- ordered MgSe₀.₅S₀.₅ in P4/nmm, 2/2 SL: DFT-PBEsol volume 19 A^3/atom
- ordered AlAs₀.₅P₀.₅ in P3m1, 3/3 SL: GW (G0W0@PBEsol) computed E_g 1.9 eV